Calculated properties

Q: What does HSE06 on r2SCAN geometries give for a Ga atom (bonded to 4 O; 3.79 Å from the defect) at interstitial H (charge -1; as a hydroxyl; nearest metals Ga at 2.6 Å, In at 2.9 Å, In at 3.0 Å, Ga at 3.8 Å and Zn at 3.8 Å) in amorphous InGaZnO4 of low density (4.75 g/cm³) (remark: such values missed their lab check; a learned potential made the glass; metals trap two of the electrons, and in HSE06 such forms are almost never as stable as charge +1)?
A: The ⁷¹Ga quadrupole coupling constant (C_Q) is 21.4 MHz.